compound, space group, theory, remark, result
InGa3BAs5, Cm, PET-MAD-S 1.6 (machine-learned potential), -, "Hill shear modulus 44.63 GPa; E_VRH 110.3 GPa; largest normal-mode wavenumber at the simulation cell's Brillouin-zone center 575.4 cm-1; mixing energy relative to InGa4As5 and InB4As5 in the Imm2 structure 51.61 meV/atom; Poisson's ratio (Hill) 0.235; hardness (Vickers, empirical estimate) 6.739 GPa"
N4Sc2Ti3, P-3m1, PET-OMAD-S (machine-learned potential), doubtful: the cell is unstable against strain in DFT, Hill shear modulus 118.0 GPa; E_VRH 294.8 GPa; elastic stiffness c11 389.7 GPa; elastic stiffness c12 87.16 GPa; elastic stiffness c13 111.5 GPa; elastic stiffness c33 365.3 GPa
CuHfTi, I4mm, PET-MAD-S 1.6 (machine-learned potential), -, Hill shear modulus 51.88 GPa; E_VRH 134.8 GPa; elastic stiffness c11 172.3 GPa; elastic stiffness c12 63.28 GPa; elastic stiffness c13 98.12 GPa; elastic stiffness c33 144.2 GPa
LiRuSbTi, F-43m, PET-OMat-S+D3(BJ) (machine-learned potential), -, Hill shear modulus 73.05 GPa; E_VRH 188.7 GPa; elastic stiffness c11 216.9 GPa; elastic stiffness c12 117.7 GPa; elastic stiffness c44 94.70 GPa; Poisson's ratio (Hill) 0.291